Computed values

Within rev-vdW-DF2//r2SCAN+rVV10, the reaction Al* + 3 F* + 2 HI(g) → AlFI2(g) + 2 HF(g) at the added Al atom (originally bonded to 5 F) on AlF3/α-AlF3(01-12) with one AlF3 unit added (surface unit cell of 1.92 nm²) (remark: r2SCAN+rVV10 missed its lab check on which materials etch) is found to have an overall reaction energy per atom removed of 3.54 eV.
The reaction Al* + 3 F* + HNMe2(g) → Al vacancy + AlF2(NMe2)(g) + HF(g) at a top Al atom (originally bonded to 3 F and 3 O) on fluorinated α-Al2O3 (0001) surface with an F coverage of 10.2 nm⁻² (1.37 nm² cell of a rebuilt version of the surface) was studied in r2SCAN+rVV10 (remark: this method missed its lab check on which materials etch; the starting site has a lower form; the surface has many rebuilt forms, and lower ones may exist), where its overall reaction energy per atom removed equals 5.62 eV.